First-principles data

[r2SCAN meta-GGA] tetragonal Ca2Pt3AuAl4 [P-4m2]: width of hyperbolic range = 0.00 eV, mean interband ε2 from 800 to 2500 nm = 50
[r2SCAN meta-GGA] hexagonal Ti2Pd2InAl [P-6m2]: electrons per atom (filled shells, In 5p) = 2.5, band centre from the Fermi level (filled shells, In 5p) = -3.06 eV, electrons per atom (filled shells, Al 3p) = 2.4, band centre from the Fermi level (filled shells, Al 3p) = -2.98 eV
[r2SCAN+rVV10] rhombohedral CdSn2Br6 [R-3m]: energy above hull = 48 meV/atom, cohesive energy = 2.76 eV/atom, density = 4.80 g/cm³, formation energy with spin-orbit coupling = -0.847 eV/atom
[r2SCAN meta-GGA] Au7Sn3 [C2/m]: states at the Fermi level per eV per atom of its element (Au 5d) = 0.10, states at the Fermi level per eV per atom of its element (Sn 5s) = 0.094, states at the Fermi level per eV per atom of its element (Sn 5p) = 0.47
[r2SCAN meta-GGA] hexagonal Sr5(O2)(PO4)3 [P6_3/m]: formation energy = -3.0 eV per atom
[r2SCAN+rVV10] C7H5N4Tl [C2/c]: nearest neighbours (C–H) = 1.08 Å, nearest neighbours (N–N) = 1.31 Å, nearest neighbours (C–N) = 1.34 Å, nearest neighbours (C–C) = 1.38 Å, nearest neighbours (Tl–N) = 2.80 Å
[r2SCAN meta-GGA] rhombohedral CaHf4N5 [R-3m]: daylight through a 10 nm film = 79 %, width of hyperbolic range = 0.09 eV, mean interband ε2 from 800 to 2500 nm = 28
[r2SCAN meta-GGA] hexagonal Hf4AuAlC2 [P-6m2]: resistivity times mean free path along worst axis = 30.5 ×10⁻¹⁶ Ω m²